Calculated properties

- an α-In2Se3-type monolayer of GaInSeTe2 (Te-Ga-Se-In-Te from the bottom), relaxed from a polar start, fourfold metal below and sixfold above: PBEsol (remark: not checked against measurements) VBM relative to the vacuum level above -5.325 eV, conduction-band minimum (CBM) measured from the upper-surface vacuum level -4.925 eV